Compound, System, Method, Remark, Result
"HNMe2 adsorbed on bare tetragonal SrTiO3(001), TiO2-ended", associative (non-dissociative) adsorption at 0.83 nm⁻², HSE06-D3//r²SCAN+rVV10, the real surface's reconstruction is left out, adsorption energy E_ads (negative = exothermic) -1.62 eV
CH4 adsorbed on Si-terminated NbSi2(10-12) precovered with 7.8 CH3 per nm², 1.53 nm² cell, RPBE//rev-vdW-DF2, the same calculation in rev-vdW-DF2 missed its lab check on clean surfaces; the surface itself rearranges; may include a further rebuilding of the surface, E_ads (negative if bound) 0.08 eV; coverage-induced change in adsorption energy from the clean surface (positive if weaker) 0.03 eV
ZrCl4/Si(111)-(2×2) adatom/rest-atom reconstruction (bare), associative (non-dissociative) adsorption at 0.65 nm⁻², rev-vdW-DF2//r²SCAN+rVV10, "the same calculation in r2SCAN+rVV10 missed its lab check; partly dissociated, with a bond stretched by over 18%; at best metastable, as a reacted form is lower in r2SCAN+rVV10", adsorption energy E_ads (negative = exothermic) -1.16 eV
CH3/Rh(100), -, r²SCAN+rVV10//rev-vdW-DF2, the same calculation in rev-vdW-DF2 missed its lab check, E_ads (negative if bound) -2.20 eV; formation energy referenced to gas-phase CH4 and H2 0.15 eV